Computed values

DFT (PBEsol) predicts that a freestanding sheet of In3Al2GaSe4Te2 has a calculated energy gap of 1.53 eV.

WC gives a freestanding sheet of PbSnBr4 (C2/m) (1 ML) a calculated energy gap of 2.31 eV.

DFT (PBE) gives a (010)-oriented HfPdSi surface (Pnma) (film thickness 3.9 Å) a calculated energy gap of 0.00 eV.

HSE06@PBE gives In2SeS (P63mc) a calculated energy gap of 1.22 eV.

DFT (PBE) predicts that a (11-20)-oriented RhCo surface (P-6m2) (film thickness 9.3 Å) has a calculated energy gap of 0.00 eV.

rSCAN predicts that Sc3Ta3Ga2N2 (Amm2) has a calculated energy gap of 0.00 eV.

DFT (PBE) gives Ba2LaTaO6 (C2/m) a calculated energy gap of 3.62 eV.

PBE+D3(BJ) predicts that W3S5Te (Cm) has a calculated energy gap of 0.86 eV.